Calculated properties

Ge4SeTe3 in Cm, neutral Te interstitial, 24-atom cell, from the pure elements by r2SCAN => defect formation energy 2.4 eV
TiTaW2 in P4mm, #99, neutral vacancy on the Ti sublattice (V_{Ti}), 32-atom cell, from the pure elements by PET-OMat-S (machine-learned potential) => defect formation energy 3.5 eV
ScAuAl in P-62c, #190, neutral Al-on-Sc antisite defect (Al_{Sc}), 36-atom cell, from the pure elements by optB88-vdW (remark: doubtful: it includes the strain energy of another functional's geometry) => defect formation energy 1.3 eV
Pd3NiSe6 in R3, #146, neutral vacancy on the Pd sublattice (V_{Pd}) (site 3 of 3), 30-atom cell, from the pure elements by HSE06 (remark: doubtful: it includes the strain energy of another functional's geometry) => defect formation energy 1.7 eV
Cs2SeCl6 in Fm-3m, #225, neutral Cs self-interstitial (Cs_{i}), 36-atom cell, from the pure elements by HSE06 (remark: doubtful: it includes the strain energy of another functional's geometry) => defect formation energy -0.7 eV
AuInBi in P3m1, neutral Au interstitial, 36-atom cell, from the pure elements by HSE06 (remark: doubtful: it includes the strain energy of another functional's geometry) => defect formation energy 0.7 eV
Ba2LuInSe5 in P21, #4, neutral Lu-on-Ba antisite defect (Lu_{Ba}) (site 2 of 2), 36-atom cell, from the pure elements by N12 (remark: doubtful: it includes the strain energy of another functional's geometry) => defect formation energy 2.0 eV
ordered AgTe0.5S0.5 in Pc, #7, neutral vacancy on the S sublattice (V_{S}), 32-atom cell, from the pure elements by r2SCAN => defect formation energy 0.7 eV
YCuP in P63/mmc, #194, neutral Cu-on-P antisite defect (Cu_{P}), 24-atom cell, from the pure elements by mBEEF (remark: doubtful: it includes the strain energy of another functional's geometry) => defect formation energy 3.1 eV
YScTl2Te4 in P2/m, #10, neutral Tl-on-Y antisite defect (Tl_{Y}), 32-atom cell, from the pure elements by PBEsol => defect formation energy 3.9 eV
Fe6PtNi5 in Cmmm, neutral Fe vacancy (next to 4 Fe, 6 Ni and 2 Pt), 36-atom cell, from the pure elements by optPBE-vdW (remark: doubtful: it includes the strain energy of another functional's geometry) => defect formation energy 1.5 eV
TaTi5C4Si2 in P-3m1, #164, neutral vacancy on the Si sublattice (V_{Si}), 48-atom cell, from the pure elements by optB88-vdW (remark: doubtful: it includes the strain energy of another functional's geometry) => defect formation energy 2.0 eV